Simulation summary

DFT (r2SCAN) predicts that amorphous Si$_{18.9}$Al$_{16.6}$Ta$_{3.1}$O$_{42.9}$N$_{18.4}$ (remark: a learned potential made the glass) has a calculated E$_{g}$ including tail states of 3.125 eV.

hybrid DFT (HSE06) gives amorphous Si64Sc27Y9 oxide (remark: a learned potential made the glass) a calculated E$_{g}$ including tail states of 5.866 eV.

hybrid DFT (HSE06) gives amorphous La-Si-O (cation ratio La:Si = 51:49) (remark: a learned potential made the glass) a calculated E$_{g}$ including tail states of 5.712 eV.

DFT (r2SCAN) predicts that amorphous La$_{24.5}$Si$_{15.6}$O$_{43.7}$N$_{16.2}$ (remark: a learned potential made the glass) has a calculated E$_{g}$ including tail states of 3.049 eV.

hybrid DFT (HSE06) predicts that amorphous La64Si36 oxynitride with 13% N (remark: a learned potential made the glass) has a calculated E$_{g}$ including tail states of 4.533 eV.

hybrid DFT (HSE06) predicts that amorphous Al-Si-O (cation ratio Al:Si = 58:42) (remark: a learned potential made the glass) has a calculated E$_{g}$ including tail states of 5.484 eV.

hybrid DFT (HSE06) gives amorphous Si-La-O (cation ratio Si:La = 71:29) (remark: a learned potential made the glass) a calculated E$_{g}$ including tail states of 5.861 eV.

hybrid DFT (HSE06) predicts that amorphous Al-Si-O (cation ratio Al:Si = 67:33) (remark: a learned potential made the glass) has a calculated E$_{g}$ including tail states of 5.640 eV.